At the PBEsol level, Na2Be3S4 in P-6m2 shows a unit-cell edge length a of 6.959 Å and a unit-cell edge length c of 4.278 Å. According to r²SCAN, the point defect Mn_{Fe} in C16 Zr2Fe (1 of 8 replaced) has a unit-cell edge length a of 6.229 Å, a unit-cell edge length c of 5.752 Å, a mean distance between the dopant and its 10 nearest neighbours of 2.740 Å and a relative change in volume per atom of 0.148 %. According to PBE, CdSn2Te3 in P-3m1, trigonal has a unit-cell edge length a of 4.489 Å, a unit-cell edge length c of 10.83 Å, a volumetric mass density of 6.440 g/cc, a mean nearest-neighbor separation of 3.139 Å and a smallest interatomic separation of 3.092 Å. According to PBE, C11b Cr2Al in I4/mmm has a unit-cell edge length a of 2.962 Å, a unit-cell edge length c of 8.637 Å, a volumetric mass density of 5.742 g/cc, a mean nearest-neighbor separation of 2.465 Å and a smallest interatomic separation of 2.382 Å. Measurements on it find a = 3, c = 8.63 Å (C11) and a density of 5.633 g/cm³ (X-ray). At the PBE level, RuSi2 in Fm-3m, cubic shows a unit-cell edge length a of 5.677 Å, a volumetric mass density of 5.707 g/cc, a mean nearest-neighbor separation of 2.458 Å and a mean bond length at the Ru site for 8-fold coordination of 2.458 Å. According to r²SCAN, the point defect O_{N} (next to 2 Ge and 1 Si) in ordered Ge2.5Si0.5N4 in I-4, tetragonal (6.25% O doping) has a unit-cell edge length a of 6.853 Å, a unit-cell edge length c of 6.672 Å, a mean distance between the dopant and its 3 nearest neighbours of 1.975 Å and a relative change in volume per atom of 1.833 %. According to PBE, Sn substituting for In (site 2 of 2) in ScAlIn2N4 in P2/m (under -1% of biaxial strain in the (001) plane (on the ordered crystal's own axes), 1 in 8) has a unit-cell edge length a of 5.469 Å, a lattice parameter b of 3.170 Å, a unit-cell edge length c of 5.582 Å, a mean distance between the dopant and its 6 nearest neighbours of 2.228 Å and a relative change in volume per atom of 0.663 %. At the r²SCAN level, N substituting for O (site 3 of 3) in Mg2Zn3O5 in Imm2 (10% N) shows a unit-cell edge length a of 3.257 Å, a lattice parameter b of 15.98 Å, a unit-cell edge length c of 4.591 Å, a mean distance between the dopant and its 4 nearest neighbours of 2.008 Å and a relative change in volume per atom of 0.978 %.